DFT results

PBEsol predicts that trigonal ordered Ge0.625Si0.375 (P3m1) ([1-100] axis strained by +1.6%, remaining dimensions unchanged) has a strain energy per atom of 2.665 meV atom⁻¹ and a uniaxial stress σ (positive in tension) of 2.451 GPa.
LDA gives 4H-ZnS (P6_3mc) ((0001) biaxial strain, ε_∥ = +1.6%, ε_⊥ = 0) a strain energy per atom of 5.974 meV atom⁻¹ and a ⟨σ_∥⟩ (tension positive) of 3.080 GPa.